Sr14Sn3As12 (R3) / r2SCAN+rVV10 / average volume of strontium atoms by Bader partitioning: 20.4 Å^3 / average volume of tin atoms by Bader partitioning: 26.6 Å^3 / average volume of arsenic atoms by Bader partitioning: 40.3 Å^3
La2NiBi (Pnma) / r2SCAN+rVV10 / 11 component of the elastic stiffness tensor in Voigt notation: 95.1 GPa / 12 component of the elastic stiffness tensor in Voigt notation: 38.3 GPa / 13 component of the elastic stiffness tensor in Voigt notation: 36.2 GPa / 22 component of the elastic stiffness tensor in Voigt notation: 90.7 GPa / 23 component of the elastic stiffness tensor in Voigt notation: 35.1 GPa / 33 component of the elastic stiffness tensor in Voigt notation: 74.8 GPa
Hf3AlC2 MAX phase (No. 194) / DFT (r2SCAN) / calculated bandgap: 0.00 eV
orthorhombic ordered Na0.5Li0.5ScF4 (No. 65) / DFT (r2SCAN) / magnitude of C_Q(Li): 0.099 MHz / highest Li NQR frequency: 0.049 MHz / zz component of the Sc electric-field-gradient tensor in its principal axis system: 5.56 ×10²¹ V/m² / η of the EFG at Sc: 0.99 / magnitude of C_Q(Sc): 29.6 MHz / highest Sc NQR frequency: 5.67 MHz
K2SiO2(OH)2·5H2O (P21) / r2SCAN+rVV10 / average volume of potassium atoms by Bader partitioning: 19.6 Å^3 / average volume of hydrogen atoms by Bader partitioning: 1.7 Å^3 / average volume of silicon atoms by Bader partitioning: 2.8 Å^3 / average volume of oxygen atoms by Bader partitioning: 17.9 Å^3
monoclinic EuGa2(SeO3)4 (No. 10) / DFT (r2SCAN) / conduction-band effective mass along b: 0.54 m₀ / electron effective mass along a direction 13° from [10−1]: 0.56 m₀ / electron effective mass along a direction 12° from [101]: 1.1 m₀
tetragonal Au2PdSn (No. 123) / DFT (r2SCAN) / PDOS(E_F) of gold 5d orbitals per eV per atom of Au: 0.12 / PDOS(E_F) of palladium 4d orbitals per eV per atom of Pd: 0.37 / PDOS(E_F) of tin 5s orbitals per eV per atom of Sn: 0.15 / PDOS(E_F) of tin 5p orbitals per eV per atom of Sn: 0.56
triclinic C28H26FeN4O18 (No. 2) / r2SCAN+rVV10 / distance between the nearest hydrogen and oxygen atoms: 0.98 angstrom / distance between the nearest nitrogen and hydrogen atoms: 1.05 angstrom / distance between the nearest hydrogen and carbon atoms: 1.08 angstrom / distance between the nearest carbon and oxygen atoms: 1.22 angstrom / smallest carbon–carbon separation d_min: 1.37 angstrom / distance between the nearest iron and oxygen atoms: 2.01 angstrom